Calculated properties

Cu substituting for Al at the coincidence interface of Al-terminated θ-CuAl2(001) with Ta-terminated WC-type TaN(0001) (substituting on the most compressed Al site, one antisite atom per 1.08 nm², matched at 3:15 surface cells, rotated by 15°, TaN strained by 0.1% and -3.7%) was studied in DFT (r2SCAN) (remark: not checked against measurements; an idealized interface, with no sites tried inside the TaN), where its ΔE_seg from a substitutional site in bulk CuAl₂ (negative = attractive) equals -0.51 eV.
Within DFT (PBEsol), Zr substituting for Cu at the (112)[1-10] symmetric tilt grain boundary in θ-CuAl2 (one solute atom per 0.83 nm²) (remark: not checked against measurements) is found to have a lowest segregation energy, referenced to a substitutional site in bulk CuAl₂ (negative values favour segregation) of -1.92 eV.
Within r2SCAN+rVV10, substitutional Sn at the Cu site of the coincident-site heterointerface between Al-terminated θ-phase CuAl₂(001) and a two-layer graphene stack (substituting for Cu 1.7 Å from the interface plane, one solute atom per 1.08 nm², matched at 3:20 surface cells, rotated by 15°, graphene strained by 3.5% and -0.4%) (remark: not checked against measurements; an idealized interface, with no sites tried inside the graphene) is found to have a ΔE_seg from a substitutional site in bulk CuAl₂ (negative = attractive) of -1.16 eV.